Formula; Space group; System; Functional; Average volume per atom [Å³ per atom]
ZrZnBi2; Pnma; -; r2SCAN+rVV10; 24.0
PrZn3MnN4; P-42m; -; r2SCAN meta-GGA; 14.1
LaSc3Si3; Cc, No. 9; -; r2SCAN meta-GGA; 21.2
LiCdGaTe3; C222_1, No. 20; -; HSE06 hybrid DFT; 31.7
Ni7Fe10O24; C2/m; -; r2SCAN+U; 10.4
Nb2VO5; P21/c; -; r2SCAN+U; 11.3
La2Fe3Sn5; Pmma; -; r2SCAN meta-GGA; 23.5
BaU2O6; P4/mmm, No. 123; -; r2SCAN+U; 17.6
Ti2SiO6; Pnma; -; r2SCAN meta-GGA; 10.9
GaVO3; C2/c, No. 15; -; r2SCAN+U; 10.8
Cs4Mn3(AsF6)F9; Pmmn, No. 59; -; r2SCAN+U; 18.9
Co2Ni3In; R3m, No. 160; -; r2SCAN meta-GGA; 12.5
CsHg2O2; P-1, No. 2; -; SCAN; 26.9
defect stannite zinc gallium selenide; -; -; r2SCAN+rVV10; 23.6
NbGe5; I4/mcm, No. 140; -; r2SCAN meta-GGA; 18.8
lutetium tellurate (Lu2TeO6); P2/c, No. 13; no spin; r2SCAN meta-GGA; 12.1